DFT results

4H-SiC (space group P6<sub>3</sub>mc), Si self-interstitial, 4H polytype, charge +2, atom: C with 5 Si at 1.86 to 2.05 Å, 1.9 Å from the defect by HSE06 ΔSCF on r2SCAN geometries (remark: such values missed their lab check) → C 1s binding energy shift with respect to the corresponding site in the pristine bulk 1.98 eV, C 1s core-level shift with respect to the site-averaged pristine bulk value 1.95 eV